Computed values

Within MACE-MPA-0 (machine-learned potential), FeIr4In3 in P4/mmm (+2.4% biaxial strain in the (001) plane, other dimensions held) is found to have an energy relative to the unstrained cell of 20.76 meV/atom and a mean in-plane stress, positive in tension of 7.949 GPa.
Ba3Sn5 in Cmcm (ε_biax = +1% in the (001) plane) was studied in PBEsol+D3, where its energy relative to the unstrained cell equals 1.596 meV/atom and its mean in-plane stress, positive in tension equals 0.742 GPa.